First-principles data

- CaZnGa2 in #166: r2SCAN density of states N(E) averaged over approximately EF ± 0.2 eV 0.323 states/eV per atom, average Fermi velocity 7.741 10⁵ m/s, unscreened plasma energy averaged over polarisation directions 5.310 eV, ab-plane unscreened plasma frequency 5.697 eV, bare c-axis plasma frequency ωp,c 4.437 eV, ρ × λ (directional average) 15.07 10⁻¹⁶ Ω m²
- Nb5Zn in #65: r2SCAN density of states N(E) averaged over approximately EF ± 0.2 eV 0.990 states/eV per atom
- La2Rh in P-3m1: SCAN density of states N(E) averaged over approximately EF ± 0.2 eV 0.835 states/eV per atom, average Fermi velocity 4.037 10⁵ m/s
- NiAgIn4 in #123: r2SCAN density of states N(E) averaged over approximately EF ± 0.2 eV 0.351 states/eV per atom
- Sc2CuGa3 in #156, with the lattice vectors of Sc2AuGa3: PBEsol+SOC density of states N(E) averaged over approximately EF ± 0.2 eV 0.249 states/eV per atom
- ordered CdSe0.5Te0.5 in #123: r2SCAN density of states N(E) averaged over approximately EF ± 0.2 eV 0.276 states/eV per atom, average Fermi velocity 4.082 10⁵ m/s
- NbIrZn in P-6m2: revTPSS density of states N(E) averaged over approximately EF ± 0.2 eV 0.656 states/eV per atom, average Fermi velocity 4.620 10⁵ m/s
- GeSc2STe3 in R3m: r2SCAN+rVV10 density of states N(E) averaged over approximately EF ± 0.2 eV 0.244 states/eV per atom
- ScB2C2 in #140: PBEsol density of states N(E) averaged over approximately EF ± 0.2 eV 0.216 states/eV per atom, shear modulus (VRH average) 104.9 GPa, Hill Young's modulus EH 266.1 GPa, c11 557.9 GPa, c12 288.4 GPa, c13 24.52 GPa
- Ti2Se in P4/nmm, on the lattice of Zr2Se: LDA density of states N(E) averaged over approximately EF ± 0.2 eV 0.667 states/eV per atom
- MnAg2AuS4 in #121, biaxially strained by +1% in the (001) plane: SCAN+rVV10 density of states N(E) averaged over approximately EF ± 0.2 eV 0.480 states/eV per atom, degree of spin polarisation around EF 49.60 %, largest local spin magnetic moment μ_spin 3.159 μ_B
- HfTaTi2N4 in #25, with the lattice vectors of HfZrTi2N4: r2SCAN density of states N(E) averaged over approximately EF ± 0.2 eV 0.413 states/eV per atom
- Ta3Rh5 in #65, biaxially strained by +0.8% in the (001) plane: HSE06 density of states N(E) averaged over approximately EF ± 0.2 eV 0.453 states/eV per atom, strain energy 1.642 meV/atom, average in-plane stress (tensile positive) 2.200 GPa
- hcp K in #194: r2SCAN density of states N(E) averaged over approximately EF ± 0.2 eV 0.720 states/eV per atom, average Fermi velocity 8.447 10⁵ m/s, shear modulus (VRH average) 1.24 GPa, Hill Young's modulus EH 3.33 GPa, c11 5.56 GPa, c12 3.60 GPa [experiment: K (Im-3m): Young's modulus = 3.5 GPa; K (phase not stated): shear modulus = 1.3 GPa (90 K, low reliability)]
- VPt2 in #63: r2SCAN density of states N(E) averaged over approximately EF ± 0.2 eV 0.878 states/eV per atom
- La2Ag3NiAl2 in #156, with the lattice vectors of La2Pd3NiAl2: r2SCAN density of states N(E) averaged over approximately EF ± 0.2 eV 0.753 states/eV per atom
- YGeBi in #63: HSEsol density of states N(E) averaged over approximately EF ± 0.2 eV 0.318 states/eV per atom
- CdBiP in #24: SCAN density of states N(E) averaged over approximately EF ± 0.2 eV 0.027 states/eV per atom
- Zr4CN2 in #119: HSEsol density of states N(E) averaged over approximately EF ± 0.2 eV 0.490 states/eV per atom
- PdPtSe2 in #47: MS-PBEl density of states N(E) averaged over approximately EF ± 0.2 eV 0.145 states/eV per atom
- LuZrTi2P2 in #107, +1.5% (001) biaxial strain, out-of-plane dimension fixed: HSE06 density of states N(E) averaged over approximately EF ± 0.2 eV 0.513 states/eV per atom, strain energy 7.921 meV/atom, average in-plane stress (tensile positive) 4.667 GPa
- HfTi2Zn in #123: PBEsol density of states N(E) averaged over approximately EF ± 0.2 eV 1.139 states/eV per atom, average Fermi velocity 2.477 10⁵ m/s, shear modulus (VRH average) 48.61 GPa, Hill Young's modulus EH 127.8 GPa, unscreened plasma energy averaged over polarisation directions 4.087 eV, ab-plane unscreened plasma frequency 4.510 eV
- BaLaPt2Zn2 in #164: r2SCAN (remark: doubtful) density of states N(E) averaged over approximately EF ± 0.2 eV 0.591 states/eV per atom
- Ti3Mo3Au2 in #155: HISS density of states N(E) averaged over approximately EF ± 0.2 eV 0.657 states/eV per atom
- RePd8 in #139: LDA density of states N(E) averaged over approximately EF ± 0.2 eV 1.030 states/eV per atom
- ordered Si2.5Ge1.5C in #160, at p = 4 GPa: HSE06 density of states N(E) averaged over approximately EF ± 0.2 eV 0.087 states/eV per atom
- Ta3MoW4 in #123: PBEsol density of states N(E) averaged over approximately EF ± 0.2 eV 0.483 states/eV per atom, shear modulus (VRH average) 110.9 GPa, Hill Young's modulus EH 293.1 GPa, c11 445.4 GPa, c12 194.3 GPa, c13 185.4 GPa
- IrPdCuGa in #216, at p = 10 GPa: HSE06 density of states N(E) averaged over approximately EF ± 0.2 eV 0.247 states/eV per atom, average Fermi velocity 7.679 10⁵ m/s
- Nb8Pd in I4/mmm: r2SCAN density of states N(E) averaged over approximately EF ± 0.2 eV 0.841 states/eV per atom
- Sc2TiPd3 in Cmmm: r2SCAN density of states N(E) averaged over approximately EF ± 0.2 eV 0.705 states/eV per atom
- YZrBi in #139, with the lattice vectors of ScZrBi: WC density of states N(E) averaged over approximately EF ± 0.2 eV 0.813 states/eV per atom
- LaPtGe2Sn in #107: r2SCAN+rVV10 density of states N(E) averaged over approximately EF ± 0.2 eV 0.266 states/eV per atom